Calculated properties

DFT (r2SCAN) predicts that rhombohedral Ca$_3$Pt$_8$Ag (No. 160) (remark: metallic, and in good metals electrons carry most of the heat) has a ratio of bulk to shear moduli (K/G) of 2.28, a v$_l$ of 4.25 km s⁻¹, a v$_t$ of 2.24 km s⁻¹, an average sound speed v$_{avg}$ of 2.50 km s⁻¹, a Debye temperature (Θ$_D$) of 283 K and a glass limit of κ$_{lat}$ of 0.70 W/m-K. DFT (r2SCAN) gives monoclinic AgAsSeS (No. 6) a ratio of bulk to shear moduli (K/G) of 2.80, a v$_l$ of 3.31 km s⁻¹, a v$_t$ of 1.63 km s⁻¹, an average sound speed v$_{avg}$ of 1.83 km s⁻¹, a Debye temperature (Θ$_D$) of 193 K and a glass limit of κ$_{lat}$ of 0.46 W/m-K. DFT (r2SCAN) gives PdInTaO6 (P42nm) a ratio of bulk to shear moduli (K/G) of 2.46, a v$_l$ of 6.53 km s⁻¹, a v$_t$ of 3.35 km s⁻¹, an average sound speed v$_{avg}$ of 3.75 km s⁻¹, a Debye temperature (Θ$_D$) of 492 K and a glass limit of κ$_{lat}$ of 1.4 W/m-K. r2SCAN+rVV10 gives monoclinic C$_{12}$H$_{16}$CdK$_2$N$_{12}$O$_{16}$ (No. 12) a ratio of bulk to shear moduli (K/G) of 3.37, a v$_l$ of 4.44 km s⁻¹, a v$_t$ of 2.05 km s⁻¹, an average sound speed v$_{avg}$ of 2.30 km s⁻¹, a Debye temperature (Θ$_D$) of 322 K and a glass limit of κ$_{lat}$ of 1.0 W/m-K. DFT (r2SCAN) predicts that hexagonal CaMoB$_4$ (No. 191) (remark: metallic, and in good metals electrons carry most of the heat) has a ratio of bulk to shear moduli (K/G) of 1.02, a v$_l$ of 9.69 km s⁻¹, a v$_t$ of 6.31 km s⁻¹, an average sound speed v$_{avg}$ of 6.92 km s⁻¹, a Debye temperature (Θ$_D$) of 955 K and a glass limit of κ$_{lat}$ of 2.7 W/m-K. DFT (r2SCAN) predicts that tetragonal Pt$_2$FeAl (No. 123) (remark: metallic, and in good metals electrons carry most of the heat) has a ratio of bulk to shear moduli (K/G) of 2.26, a v$_l$ of 4.89 km s⁻¹, a v$_t$ of 2.58 km s⁻¹, an average sound speed v$_{avg}$ of 2.88 km s⁻¹, a Debye temperature (Θ$_D$) of 355 K and a glass limit of κ$_{lat}$ of 0.96 W/m-K. r2SCAN+rVV10 predicts that orthorhombic BaTm$_2$Te$_4$ (No. 62) has a ratio of bulk to shear moduli (K/G) of 1.86, a v$_l$ of 3.41 km s⁻¹, a v$_t$ of 1.91 km s⁻¹, an average sound speed v$_{avg}$ of 2.12 km s⁻¹, a Debye temperature (Θ$_D$) of 195 K and a glass limit of κ$_{lat}$ of 0.38 W/m-K. DFT (r2SCAN) gives orthorhombic Nb$_3$Fe$_4$B$_7$ (No. 63) (remark: metallic, and in good metals electrons carry most of the heat) a ratio of bulk to shear moduli (K/G) of 1.41, a v$_l$ of 8.54 km s⁻¹, a v$_t$ of 5.16 km s⁻¹, an average sound speed v$_{avg}$ of 5.70 km s⁻¹, a Debye temperature (Θ$_D$) of 804 K and a glass limit of κ$_{lat}$ of 2.4 W/m-K. DFT (r2SCAN) gives U4Al7Si5 (I4/mmm) (remark: metallic, and in good metals electrons carry most of the heat) a ratio of bulk to shear moduli (K/G) of 1.09, a v$_l$ of 5.01 km s⁻¹, a v$_t$ of 3.22 km s⁻¹, an average sound speed v$_{avg}$ of 3.53 km s⁻¹, a Debye temperature (Θ$_D$) of 399 K and a glass limit of κ$_{lat}$ of 0.92 W/m-K. DFT (r2SCAN) gives rhombohedral ScFe$_3$ (No. 166) (remark: metallic, and in good metals electrons carry most of the heat) a ratio of bulk to shear moduli (K/G) of 1.88, a v$_l$ of 5.80 km s⁻¹, a v$_t$ of 3.24 km s⁻¹, an average sound speed v$_{avg}$ of 3.60 km s⁻¹, a Debye temperature (Θ$_D$) of 442 K and a glass limit of κ$_{lat}$ of 1.2 W/m-K. DFT (r2SCAN) gives cubic CuInBi (No. 216) (remark: metallic, and in good metals electrons carry most of the heat) a ratio of bulk to shear moduli (K/G) of 9.19, a v$_l$ of 2.87 km s⁻¹, a v$_t$ of 0.89 km s⁻¹, an average sound speed v$_{avg}$ of 1.01 km s⁻¹, a Debye temperature (Θ$_D$) of 105 K and a glass limit of κ$_{lat}$ of 0.31 W/m-K. DFT (r2SCAN) gives monoclinic Sc$_6$Sb$_5$Se (No. 12) (remark: metallic, and in good metals electrons carry most of the heat) a ratio of bulk to shear moduli (K/G) of 1.63, a v$_l$ of 4.94 km s⁻¹, a v$_t$ of 2.87 km s⁻¹, an average sound speed v$_{avg}$ of 3.19 km s⁻¹, a Debye temperature (Θ$_D$) of 326 K and a glass limit of κ$_{lat}$ of 0.70 W/m-K.